Calculated properties

When ZrSe2 (P21/c) is calculated with MACE-MPA-0 (machine-learned potential), the volume per atom is 23.5 A^3/atom.
We ran EAM (force field) on Co4Pt3Pd (Pmmm) (at 12 GPa) and found that its volume per atom is 12.3 A^3/atom.